Calculated properties

Q: What does r2SCAN give for K<sub>3</sub>Th<sub>2</sub>NpN<sub>6</sub> (space group C2/m)?
A: The field gradient Vzz (Th) is 66.5 ×10²¹ V/m², the field gradient's asymmetry (Th) is 0.02, the quadrupole coupling size (Th) is 5001 MHz, the highest NQR line (Th) is 1500 MHz, the field gradient Vzz (Np) is 66.9 ×10²¹ V/m² and the field gradient's asymmetry (Np) is 0.01.

Q: What does r2SCAN give for the 99Ru Mössbauer spectrum of Ti<sub>5</sub>Ru<sub>4</sub>In (space group P4/mmm)?
A: The mean isomer shift against Ru metal is 0.04 mm/s.

Q: What does r2SCAN+rVV10 give for Tl3Mn2HfSe6 (space group C2/m)?
A: The states at Fermi level with spin-orbit coupling is 0.31 per eV per atom.

Q: What does r2SCAN give for PdPt<sub>9</sub>Zn<sub>2</sub> (space group P4/mmm)?
A: The resistivity times mean free path along worst axis is 11.2 ×10⁻¹⁶ Ω m².

Task: estimate the r2SCAN+U result for AgFe(CO3)2 (space group R-3).
Answer: hole mass (in the ab plane) 6.0 m_e and hole mass (along c) 6.1 m_e

Task: estimate the r2SCAN result for YbAl3 (space group Pm-3m).
Answer: nearest neighbours (Yb–Al) 2.97 Å

Q: What does r2SCAN+U shifted to the HSE06 gap give for Na3MnF7 (space group Cm)?
A: The onset of direct absorption at 1 per μm is 3.50 eV, the theoretical onset above band gap is 0.08 eV, the onset of direct absorption at 10 per μm is 6.20 eV, the direct absorption at 589 nm is 0.00 per μm and the efficiency of an ideal solar cell 0.5 μm thick by direct absorption is 0.9 %.

Task: estimate the r2SCAN+rVV10 result for Rb<sub>3</sub>Np<sub>2</sub>ZrS<sub>6</sub> (space group C2/m).
Answer: electrons per atom (filled shells, Rb 4p) 6.0, band centre from the Fermi level (filled shells, Rb 4p) -12.62 eV, electrons per atom (filled shells, Np 6d) 2.0, electrons per atom (filled shells, Np 5f) 4.2, band centre from the Fermi level (filled shells, Np 5f) -1.18 eV and electrons per atom (filled shells, Zr 4d) 2.7